Compound, Space group, Theory, Energy of formation [eV/atom]
Be2ZnCdSi4P8, "C2, #5", PET-OMat-S (machine-learned potential), -0.23